DFT results

ordered AlP₀.₈As₀.₂ [I4̄, No. 82], -3% biaxial strain in the (001) plane, other dimensions held / GGA-PBEsol / electron band mass 0.31 mₑ
GeSb₂SeTe₃, ultrathin sheet, -2.4% biaxial strain in its plane / r²SCAN (remark: doubtful) / CBM depth below vacuum 4.2 eV